Ir(cod)Cp adsorbed on Ir(211), cod: 1,5-cyclooctadiene by rev-vdW-DF2 -> shortest Ir_ads–Ir_surf distance 2.87 Å, nearest surface Ir distance from adsorbate C 2.13 Å, largest Ir-C bond length inside the adsorbate 2.44 Å, max. C-C bond length (adsorbate) 1.54 Å